DFT results

- monoclinic Cs$_2$CaCoO$_4$ (space group P2$_1$/m, No. 11): r²SCAN+U magnetic moment per atom 0.00 μ_B/atom
- LaNi4C (space group P6/mmm): r2SCAN magnetic moment per atom 0.00 μ_B/atom
- orthorhombic LaPtAg (space group Pnma, No. 62): r2SCAN magnetic moment per atom 0.00 μ_B/atom
- CsRb3NaI3 (space group Pm-3m): r²SCAN+rVV10 magnetic moment per atom 0.00 μ_B/atom